Simulation summary

compound	space group	case	theory	remark	result
TiWMoAl	F-43m	-	PBEsol	-	DOS near EF (about ±0.4 eV) 0.895 states/eV per atom
Sn2Si5C	Cm	(010) facet, 5.8 Å film	PBEsol	-	work function φ 4.62 eV
NbTiZr4N6	P3m1	O-for-N substitution (ON) (site 2 of 6), 1 in 24	MACE-MPA-0 (machine-learned potential)	-	substitution energy E_sub -1.59 eV
In6P2As3Sb	P-4m2	neutral Sb-on-As antisite (SbAs) (site 2 of 2), 24-atom cell	r²SCAN	-	average outward relaxation of the first-neighbor shell around the defect 0.121 Å; maximum atomic displacement in the host lattice 0.124 Å
Sn3GeO8	Cm	neutral Ge-on-Sn antisite (GeSn) (site 3 of 3), 36-atom cell, from the pure elements	MACE-MPA-0 (machine-learned potential)	-	defect formation energy 0.30 eV
Cu2CaSiSe4	I222	-	PBEsol	-	density 5.036 g/cc; mean nearest-neighbour (NN) spacing 2.404 Å; lattice parameter a 6.523 Å; b-axis length 6.712 Å; lattice parameter c 7.700 Å; average nearest-neighbor distance around Cu (CN = 2) 2.353 Å
Ga3RhY3Si2	P-62m	-	PET-OMat-S (machine-learned potential)	without LO-TO splitting	highest phonon wavenumber at q = 0 (without LO–TO splitting) 299 1/cm
Bi4Ca4Sr3BaS2	Amm2	-	HSE06	-	computed band gap 1.24 eV
Ta4VMn5	P4/mmm	(101) surface, 11.7 Å film	HSE06	-	DOS near EF (about ±0.2 eV) 0.281 states/eV per atom
Zn6CdMgO8	Pm	S-for-O substitution (SO) (site 5 of 8), 1 in 16	PBEsol	-	substitution energy E_sub 1.79 eV
Cu6Ba2P3	P-62m	-	PBEsol	-	bulk modulus B0 48 GPa
Zn2IrGe	P6_3/mmc	(0001) facet, 8.2 Å film	r²SCAN	-	γ_surf 1.16 J m⁻²